| Crystal | Symmetry | System | Theory | Result |
|---|---|---|---|---|
| MnZn2As2 | R-3m, no. 166 | - | r2SCAN meta-GGA | density 5.98 g/cm³; energy above competing phases 41 meV/atom; cohesive energy 2.63 eV/atom; states at Fermi level 0.05 per eV per atom |
| LuCuO3 | P21212, no. 18 | - | r2SCAN+U | density 8.03 g/cm³ |
| Ni2MoS5 | P3m1, no. 156 | - | r2SCAN+rVV10 | density 4.79 g/cm³; energy above competing phases 88 meV/atom; cohesive energy 4.49 eV/atom; states at Fermi level 0.32 per eV per atom |
| K2Na4Co2O5 | P42/mnm | - | r2SCAN+U | density 3.00 g/cm³; energy above competing phases -12 meV/atom |
| Fe8V7O24 | R3 | - | r2SCAN+U | density 4.91 g/cm³; energy above competing phases 42 meV/atom |
| Sr2Cu2IrO5 | P-1 | - | r2SCAN meta-GGA | density 6.97 g/cm³; energy above competing phases 102 meV/atom; cohesive energy 4.88 eV/atom |
| TiIrO4 | Cmmm | - | r2SCAN meta-GGA | density 8.01 g/cm³; energy above competing phases 20 meV/atom; cohesive energy 5.98 eV/atom; states at Fermi level 0.25 per eV per atom |
| FeRhSb | F-43m, no. 216 | - | r2SCAN meta-GGA | density 8.44 g/cm³; energy above competing phases 123 meV/atom; cohesive energy 4.45 eV/atom; states at Fermi level 0.39 per eV per atom |
| Ta2O2N | P21/m, no. 11 | spin-unpolarized | r2SCAN meta-GGA | density 11.53 g/cm³; cohesive energy 7.40 eV/atom; states at Fermi level 0.023 per eV per atom |
| PtC | R-3m, no. 166 | - | r2SCAN+rVV10 | density 16.05 g/cm³; energy above competing phases 284 meV/atom; cohesive energy 6.63 eV/atom; states at Fermi level 0.27 per eV per atom |
| SnSe7 | P-1, no. 2 | - | r2SCAN+rVV10 | density 5.13 g/cm³; energy above competing phases 48 meV/atom; cohesive energy 2.92 eV/atom |
| Mn2BeAl | F-43m, no. 216 | - | r2SCAN meta-GGA | density 4.87 g/cm³; energy above competing phases 146 meV/atom; cohesive energy 3.57 eV/atom; states at Fermi level 0.50 per eV per atom |
| Ti2W5Fe6 | R-3m, no. 166 | - | r2SCAN meta-GGA | density 12.54 g/cm³; energy above competing phases 134 meV/atom; cohesive energy 5.91 eV/atom; states at Fermi level 0.83 per eV per atom |
| FeGa2AlO6 | P-6m2, no. 187 | - | r2SCAN+U | density 5.28 g/cm³; energy above competing phases 95 meV/atom |
| Ti2NbAl2 | Imm2, no. 44 | - | r2SCAN meta-GGA | density 4.85 g/cm³; energy above competing phases 57 meV/atom; cohesive energy 4.94 eV/atom; states at Fermi level 0.56 per eV per atom |
| ZrSeF2 | P-1, no. 2 | - | r2SCAN+rVV10 | density 5.05 g/cm³; energy above competing phases 39 meV/atom; cohesive energy 5.72 eV/atom |